## Al7BN8 [Cm], Ta(Al), an ordered alloy, on the 4b site with 4 N neighbours at a mean 1.90 Å
r2SCAN with HSE06 band edges results
remark: spin-orbit coupling matters here, and is left out; less sure for a partly filled d or f shell; the host's gap may be too narrow
E(2+/+) - E_VBM: 3.27 eV
E_CBM - E(2+/+): 1.81 eV
E(+/0) - E_VBM: 3.62 eV
donor ionization energy (+/0): 1.47 eV
acceptor ionization energy (0/-): 4.26 eV
E_CBM - E(0/-): 0.83 eV

## zinc-blende GeSi [F-43m], Pd on Si's site
G0W0@r2SCAN + r2SCAN relaxation energies results
remark: less sure for a partly filled d or f shell; not converged with the cell's size; not checked against measurements
acceptor ionization energy (0/-): 0.81 eV

## elemental silicon-I, H(i)–C(i), net spin 1 μB at charge 0 and 0 μB at charge -1
HSE06 results
acceptor ionization energy (0/-): 1.07 eV
E_CBM - E(0/-): 0.07 eV

## 2H-WSe2 [P63/mmc], interstitial N
G0W0@r2SCAN + r2SCAN+rVV10 relaxation energies results
remark: a lower state may be missing; not converged with the cell's size; not checked against measurements
acceptor ionization energy (0/-): 0.76 eV

## monoclinic gallium sesquioxide, Li(Ga), on the Ga site with 6 O neighbours at a mean 2.00 Å, net spin 1 μB at charge -1 and 0 μB at charge -2, in a metastable form at charge -1
DD-r2SCAN results
E(-/2-) - E_VBM: 2.13 eV
E_CBM - E(-/2-): 3.41 eV

## N on Si's site in free-standing monolayer MoSi2N4
r2SCAN+rVV10 results
remark: the carrier is lower when delocalised; such values missed their lab check
E(+/0) - E_VBM: -0.81 eV
donor ionization energy (+/0): 2.72 eV
absolute (+1/0) transition level (vacuum level = 0): -6.28 eV

## 4H-carborundum, Cu(C), on the 2a site with 4 Si neighbours at a mean 1.89 Å
G0W0@r2SCAN + r2SCAN relaxation energies results
remark: less sure for a partly filled d or f shell; a charge may not be stable; the host's gap may be too narrow; not converged with the cell's size; not checked against measurements
E(-/2-) - E_VBM: 3.13 eV

## alpha-Al2O3 [R-3c], Cd on Al's site
DD-RSH-CAM results
remark: a charge may not be stable; the host's gap may be too wide; this method missed its lab check
E(-/3-) - E_VBM: 9.81 eV
E_CBM - E(-/3-): 0.17 eV

## amorphous La2Si2O7 with one added Ru atom, mean over cells' lowest sites
DD-PBE0 on r2SCAN geometries results
remark: not checked against measurements; a learned potential made the glass
E(4+/3+) - E_VBM: 2.24 eV
E(3+/2+) - E_VBM: 3.04 eV
E(2+/+) - E_VBM: 4.12 eV
E(+/0) - E_VBM: 4.52 eV
acceptor ionization energy (0/-): 5.24 eV

## B3 aluminium arsenide, Co(i)
r2SCAN with HSE06 band edges results
remark: a lower state may be missing; less sure for a partly filled d or f shell; a charge may not be stable
E(+/0) - E_VBM: 1.83 eV
donor ionization energy (+/0): 0.26 eV
acceptor ionization energy (0/-): 1.97 eV
E_CBM - E(0/-): 0.12 eV

## Pd substitutional at the S site of freestanding single-layer 2H-MoS2
HSE06 results
remark: a charge is only barely stable; such values missed their lab check
acceptor ionization energy (0/-): 2.15 eV
E_CBM - E(0/-): 0.08 eV
absolute (0/-1) transition level (vacuum level = 0): -4.23 eV

## free-standing h-BN monolayer with an Mo adatom
r2SCAN+rVV10 results
remark: such values missed their lab check
E(+/0) - E_VBM: 0.98 eV
absolute (+1/0) transition level (vacuum level = 0): -5.06 eV

## alpha-quartz germanium(IV) oxide, Ga(Ge)
HSE06 results
remark: not converged with the cell's size; the host's gap may be too narrow; not checked against measurements
E(3+/0) - E_VBM: 1.57 eV
E_CBM - E(3+/0): 4.29 eV

## α-tellurium(IV) oxide, C(i)
G0W0@r2SCAN + r2SCAN relaxation energies results
remark: a lower state may be missing; the host's gap may be too narrow; not converged with the cell's size; not checked against measurements
acceptor ionization energy (0/-): 3.45 eV

## cubic calcium difluoride, Na(i)
HSE06 results
remark: a lower state may be missing; the carriers may be the host's own; the host's gap may be too narrow; this method missed its lab check
E(+/0) - E_VBM: 9.01 eV
donor ionization energy (+/0): 0.43 eV

## ordered Ge0.25Si0.75 [P-4m2], vanadium substitutional on Si, an ordered alloy, on the 2g site with 2 Si + 2 Ge neighbours at a mean 2.38 Å
HSE06 results
remark: less sure for a partly filled d or f shell; this method missed its lab check
acceptor ionization energy (0/-): 0.09 eV
E_CBM - E(0/-): 0.84 eV

## alpha-Si3N4 [P31c], Sn on Si's site, on the 6c site with 4 N neighbours at a mean 1.74 Å
HSE06 results
remark: the host's gap may be too narrow
E(0/2-) - E_VBM: 4.50 eV
E_CBM - E(0/2-): 1.63 eV

## monoclinic ZrO2 [P21/c], In on Zr's site, net spin 1 μB at charge 0 and 0 μB at charge -1
HSE06 results
remark: the same atoms are lower as another defect; the host itself traps this carrier about as well
acceptor ionization energy (0/-): 0.63 eV
E_CBM - E(0/-): 4.66 eV

## an adatom of H on the S face on free-standing monolayer WSSe (Janus 2H)
r2SCAN+rVV10 results
remark: the same atoms are lower as another defect; such values missed their lab check
E(+/0) - E_VBM: 1.14 eV
donor ionization energy (+/0): 0.71 eV
absolute (+1/0) transition level (vacuum level = 0): -4.53 eV
acceptor ionization energy (0/-): 1.83 eV
E_CBM - E(0/-): 0.02 eV
absolute (0/-1) transition level (vacuum level = 0): -3.83 eV

## 3R-indium(II) selenide, Cu(i)
r2SCAN+rVV10 with HSE06 band edges + a hydrogenic model with r2SCAN's band mass results
remark: a lower state may be missing; less sure for a partly filled d or f shell
E(+/0) - E_VBM: 1.14 eV
donor ionization energy (+/0): 0.02 eV

## magnesium aluminium oxide spinel [Fd-3m], Cl(i)
HSE06 results
remark: a lower state may be missing; not converged with the cell's size; the carriers may be the host's own; a charge may not be stable; the host's gap may be too narrow; this method missed its lab check
E(3+/+) - E_VBM: 0.46 eV
E_CBM - E(3+/+): 6.72 eV

## wurtzite zinc monoxide [P63mc], Fe(Zn), in its lowest form at each charge
HSE06 results
remark: not checked against measurements
E(+/0) - E_VBM: 2.49 eV
shift per unit pressure of the (+1/0) defect level measured from the valence band edge, ET − EV: -4 meV/GPa
shift per unit pressure of the (+1/0) trap depth measured from the conduction band edge, EC − ET: 20 meV/GPa
observed: ZnO (P63mc): defect level below the conduction band 1.4 eV (single crystal, for Fe, deep donor, Fe3+ to conduction band, optical ionisation threshold)

## Au adatom on a freestanding 2H-MoTe2 monolayer
dielectric-dependent range-separated hybrid r2SCAN results
remark: such values missed their lab check
E(+/0) - E_VBM: 0.44 eV
donor ionization energy (+/0): 1.47 eV
absolute (+1/0) transition level (vacuum level = 0): -4.96 eV
acceptor ionization energy (0/-): 1.40 eV
E_CBM - E(0/-): 0.50 eV
absolute (0/-1) transition level (vacuum level = 0): -4.00 eV

## wurtzite BeO [P63mc], Cu on Be's site
DD-RSH-CAM results
remark: less sure for a partly filled d or f shell; the carriers may be the host's own; a charge may not be stable; the host's gap may be too wide; this method missed its lab check
E(2+/+) - E_VBM: 0.78 eV
E_CBM - E(2+/+): 10.90 eV